| Compound | Symmetry | Method | Vibrationally corrected equilibrium volume at 300 K (machine learning interatomic potential) [Å³ per atom] |
|---|---|---|---|
| gold zinc phosphide Au2ZnP5 | F-43m | a learned potential, at 300 K with vibrations, on a structure that the potential relaxed and DFT didn't | 18.12 |
| Y4Pd3 | I-43d | a learned potential, at 300 K with vibrations, on a structure that the potential relaxed and DFT didn't | 23.80 |
| lithium nickel chromium oxide LiNi2CrO4 | Cmmm | a learned potential, at 300 K with vibrations, on a structure that the potential relaxed and DFT didn't | 8.99 |
| LaB2C4 | Cc | a learned potential, at 300 K with vibrations, on a structure that the potential relaxed and DFT didn't | 12.00 |